Computed values

Compound	Space group	Case	Method	Mean distance from H to 2 Mo neighbours (for the defect's H, 72-site cell, one k-point) [Å]
2H-MoS2	P63/mmc	Cl on S's site next to interstitial H, 2H polytype, at the measured lattice, charge -1, Cs symmetry	RPBE	1.820